Calculated properties

distorted, bare (100) slab of cubic TaN, C atom (bonded to H and 2 C, and to Ta of the surface; C-C 1.44 to 1.52 Å, C-surface Ta 2.37 Å; one of 4 alike) of intact adsorbed aniline, areal coverage of 0.65 per square nanometer by PBEsol ΔSCF on r2SCAN+rVV10 geometries (remark: not checked against measurements; the thin slab distorts; the surface is metastable, as it has a lower form; the slab is probably too thin, so it may be 0.4 eV off) -> core-level C 1s binding-energy shift (relative to C bonded to H and 2 C in gaseous aniline, a mean over 4 such atoms, after adding the adsorbate-free surface's work function) -2.12 eV
HfO$_2$ (polar orthorhombic Pca2₁) doped with Y on 6.25% of the cation sublattice and charge-balanced by vacancies on 1.56% of O sites, (111) film, -3% biaxial strain, Hf$_{30}$Y$_2$O$_{63}$ SQS cell, homogeneous polarization switching with polar and spacer layers interchanged by DFT-PBEsol (remark: not checked against measurements) -> ferroelectric switching energy barrier 44.9 meV per formula unit, total energy change on polarization reversal with the dopant configuration frozen 19.6 meV per formula unit, c-axis spontaneous polarization, half the polarization change on switching 54.6 μC/cm²
Hf$_{0.5}$Zr$_{0.5}$O$_2$ in the polar orthorhombic Pca2_1 structure with Al replacing 6.25% and Gd replacing 6.25% of the cations, charge-balanced by vacancies on 3.12% of the O sites, σ = 0, Hf$_{14}$Zr$_{14}$Al$_2$Gd$_2$O$_{62}$ SQS (one configuration), homogeneous P reversal through Pbcm, O anions traversing the metal planes by DFT-r2SCAN (remark: the same calculation in r2SCAN+rVV10 missed its lab check; real films switch at far lower fields) -> ideal coercive field from the steepest point of the switching energy profile, forward 15.2 MV/cm, intrinsic E$_c$ from the steepest slope of the path (backward) 18.1 MV/cm
reaction Ir(C2H4)2(Cp)* → Ir(C2H4)(Cp)* + C2H4* on Si-terminated IrSi(011) (axes b < a < c) by optB88-vdW//rev-vdW-DF2 (remark: the same calculation in rev-vdW-DF2 missed its lab check; the saddle has no imaginary mode on a rigid slab) -> reaction barrier measured from the adsorbed reactant 0.68 eV, apparent activation barrier, referenced to the gas-phase reactant -1.01 eV
Be-substituted Pbca ZrO$_2$ (antipolar orthorhombic), Be/(all cations) = 3.12%, compensating O vacancy site fraction = 1.56%, on a (111) polar-phase template at 0% epitaxial strain, in its own energetically favored orientation, one Zr$_{31}$BeO$_{63}$ quasirandom configuration by HSE06 on r2SCAN+rVV10 geometries (remark: not checked against measurements) -> HOMO energy relative to the polar Pca2_1 film, anion-aligned -0.04 eV, CBM relative to the polar Pca21 film's CBM, anion-aligned 0.13 eV
α-quartz SiO$_2$, Tc$_{Si}$ defect, charge state -1, total spin 2, approximate point group C2 by r2SCAN on HSE06 geometries -> spin population summed over all O atoms 0.72 electrons, spin population summed over all Si atoms 0.06 electrons, spin population summed over all Tc atoms 3.22 electrons
cubic Si (Fd$\bar{3}$m), As_i at the core of the undissociated 60° dislocation, Burgers vector 1/2⟨110⟩, line along ⟨110⟩, glide plane (111), core structure: glide set, with a 5/7 ring and its core atoms paired along the line, one defect per 15.4 Å of line by dielectric-dependent r2SCAN hybrid on r2SCAN geometries (remark: the same calculation in r2SCAN missed its lab check) -> E$_b$ to the dislocation (q = 0, E$_b$ > 0 attractive) 2.96 eV
Langmuir–Hinshelwood step SiH$_4$* + I* → SiH$_3$* + HI* on I-precovered (6.5 I per nm²), Si-terminated TaSi$_2$(10$\bar{1}$2), periodic surface cell of 1.53 square nanometres by harmonic transition-state theory on optB88-vdW//rev-vdW-DF2 (remark: the same calculation in rev-vdW-DF2 missed its lab check on clean surfaces' barriers; the surface itself rearranges; an adsorbed state may be short-lived; the layer rearranges into a higher form than its reference, and a lower one may exist; the barrier may be far too high, as the path may not begin at the reactant's lowest pose; the search may have missed a lower arrangement of the layer) -> log10 of the backward rate constant in site⁻¹ s⁻¹ at 300 °C and unit coverages 5.6